Computed values

Formula; Space group; System; Method; Result
ZnBe2S3; #36; -; r2SCAN; bulk modulus 90 GPa
NiHf11O24; #2; species: CO2; r2SCAN; "energy given off on taking up CO2 0.36 eV per molecule; mass that the first step takes up as CO2 1.8 %"
CsScZr2SbTe; #99; -; r2SCAN; net magnetic moment 0.00 μB per atom
InGaTiO5; #62; -; r²SCAN+rVV10; "density 5.98 g/cm³; energy above competing phases 58 meV/atom; cohesive energy 5.59 eV/atom"
V2Mo2O11; #11; -; r2SCAN; "calculated least direct gap 2.17 eV; calculated band gap with spin-orbit coupling 1.63 eV"
CrGeO5; P4/n; -; r²SCAN+rVV10; "shear modulus 37 GPa; Young's modulus 90 GPa"
(10-10)-oriented Ag3F2 surface; #194; -; the study of adsorption in HSE06 (starting from r²SCAN+rVV10's structures); adsorption energy of H by HSE06 -0.48 eV
BeAl2GeN4; #82; -; r2SCAN; "density 4.03 g/cm³; energy above competing phases 32 meV/atom; cohesive energy 5.41 eV/atom"